Simulation summary

bare α-Al2O3(0001), C atom (bonded to H, O and 2 C; one of 4 alike) of intact adsorbed Ti(OiPr)4, coverage 0.73 per nm² by r²SCAN ΔSCF on r²SCAN+rVV10 geometries (remark: not checked against measurements) -> core-level C 1s binding-energy shift (relative to C bonded to H, O and 2 C in gaseous Ti(OiPr)4) -0.27 eV, initial-state part of the C 1s shift (relative to C bonded to H, O and 2 C in gaseous Ti(OiPr)4) 0.60 eV, final-state (screening) part of the C 1s shift (relative to C bonded to H, O and 2 C in gaseous Ti(OiPr)4) -0.87 eV
(101)-oriented α-cristobalite SiO2 with a single-silanol surface concentration of 4.9 × 10¹⁴ cm⁻², C atom (in a molecule with no bond to the surface; bonded to 4 C; one of 2 alike) of intact adsorbed 2,2,6,6-tetramethyl-3,5-heptanedione (enol), coverage 0.61 × 10¹⁴ cm⁻² by HSE06 ΔSCF on r²SCAN+rVV10 geometries (remark: not checked against measurements) -> core-level C 1s binding-energy shift (relative to C bonded to 4 C in gaseous Hthd, 1.53, 1.53, 1.54 and 1.54 Å from its heavy neighbours) 0.32 eV
Ru(0001) surface with a 1/4 ML p(2×2) oxygen adlayer in hcp hollow sites, C atom (bonded to H, 2 C and Pt; one of 2 alike) of intact adsorbed Pt(MeCp)Me3, coverage 0.99 × 10¹⁴ cm⁻² by PBEsol ΔSCF on r²SCAN+rVV10 geometries (remark: not checked against measurements; partly dissociated, with a bond stretched by over 18%) -> core-level C 1s binding-energy shift (relative to C bonded to H, 2 C and Pt in gaseous Pt(MeCp)Me3, 1.43, 1.43 and 2.33 Å from its heavy neighbours, after adding the adsorbate-free surface's work function) -0.68 eV
cubic diamond (carbon), N on a lattice site next to Ge on a lattice site (N_C–Ge_C), charge -1, atom: C with 3 C at 1.51 to 1.52 Å and 1 Ge at 1.84 Å, 1.8 Å from the defect by HSE06 ΔSCF on r²SCAN geometries (remark: such values missed their lab check) -> C 1s XPS chemical shift relative to the defect-free host -2.13 eV
4H-silicon carbide, H in an interstitial position next to a vacancy on the Si sublattice (H_i–V_Si), 4H polytype, charge -3, on the Si site with 4 C at 1.88 to 1.89 Å, atom: C with 1 H at 1.10 Å and 3 Si at 1.85 to 1.87 Å, 1.1 Å from the defect by HSE06 ΔSCF on r²SCAN geometries (remark: such values missed their lab check; it made C-H's shift too negative) -> ΔE_B(C 1s) relative to the same site in the perfect lattice -1.39 eV, C 1s core-level shift with respect to the site-averaged pristine bulk value -1.41 eV
TiSi2(001) (Strukturbericht C54, clean surface), C atom (bonded to H, 2 C and Ru; one of 4 alike) of intact adsorbed RuCp2, coverage 0.64 × 10¹⁴ cm⁻² by PBEsol ΔSCF on r²SCAN+rVV10 geometries (remark: not checked against measurements; the thin slab distorts; the surface is metastable, as it has a lower form; partly dissociated, with a bond stretched by over 18%) -> chemical shift of the carbon 1s binding energy relative to C with one H, 2 C and one Ru as neighbours in ruthenocene vapour, with the surface's pre-adsorption work function added -1.46 eV
Mo(110)-(2×1) with 0.5 ML of O in threefold hollow sites, C atom (bonded to 3 H and N; C-N 1.45 Å) of intact adsorbed HfCp(NMe2)3, coverage 0.89 × 10¹⁴ cm⁻² by RPBE ΔSCF on r²SCAN+rVV10 geometries (remark: not checked against measurements; at best metastable, as a reacted form is lower; the hole is probably overscreened in this small cell) -> C 1s binding energy shift with respect to C bound to 3 H and one N in gaseous CpHf(NMe2)3 after addition of the adsorbate-free surface's work function -0.47 eV
(2×1)-reconstructed Si(100) surface with each dimer atom capped by one Cl, C atom (in C7H6O; bonded to H, O and C, and to Si of the surface) of reacted benzaldehyde (inserted into a surface Si-Si bond), coverage 0.85 × 10¹⁴ cm⁻² by r²SCAN ΔSCF on r²SCAN+rVV10 geometries (remark: not checked against measurements; other products may be lower) -> core-level C 1s binding-energy shift (relative to C bonded to H, O and C in gaseous benzaldehyde) -2.05 eV, initial-state part of the C 1s shift (relative to C bonded to H, O and C in gaseous benzaldehyde) 0.33 eV, final-state (screening) part of the C 1s shift (relative to C bonded to H, O and C in gaseous benzaldehyde) -2.38 eV
pristine TiN (100) facet, C atom (bonded to 4 C) of intact adsorbed tBuCOOH, coverage 0.86 × 10¹⁴ cm⁻² by r²SCAN ΔSCF on r²SCAN+rVV10 geometries (remark: not checked against measurements; at best metastable, as a reacted form is lower; the hole is probably overscreened in this small cell) -> core-level C 1s binding-energy shift (relative to C bonded to 4 C in gaseous tBuCOOH, after adding the adsorbate-free surface's work function) -2.35 eV, final-state (screening) part of the C 1s shift (relative to C bonded to 4 C in gaseous tBuCOOH, after adding the adsorbate-free surface's work function) -1.88 eV
NH2/NH-terminated a-Si3N4 (4.3 NH2 nm⁻², 4.3 NH nm⁻²), C atom (in C6MoO6; bonded to O and Mo, and to N of the surface) of reacted Mo(CO)6 (turned into C6H2MoNO6 (with NH2 from the slab, on Si)), coverage 0.86 × 10¹⁴ cm⁻² by HSE06 ΔSCF on r²SCAN+rVV10 geometries (remark: not checked against measurements; one small patch, and a learned potential made the glass; the surface is metastable, as it has a lower form; other products may be lower; less sure, as electrons probably drifted into a level that the hole pulls down) -> core-level C 1s binding-energy shift (relative to C bonded to O and Mo in gaseous hexacarbonylmolybdenum) -2.47 eV
pristine NiAl (110) facet, C atom (bonded to 3 H and C; one of 2 alike) of intact adsorbed acetone, coverage 1.08 × 10¹⁴ cm⁻² by RPBE ΔSCF on r²SCAN+rVV10 geometries (remark: not checked against measurements) -> core-level C 1s binding-energy shift (relative to C bonded to 3 H and C in gaseous acetone, after adding the adsorbate-free surface's work function) -2.19 eV
pristine surface of amorphous InGaZnO4, C atom (bonded to H, 2 C and Ru; one of 10 alike) of intact adsorbed RuCp2, coverage 0.86 × 10¹⁴ cm⁻² by PBEsol ΔSCF on r²SCAN+rVV10 geometries (remark: not checked against measurements; one small patch, and a learned potential made the glass; a bond of the surface opens) -> core-level C 1s binding-energy shift (relative to C bonded to H, 2 C and Ru in gaseous RuCp2) 1.07 eV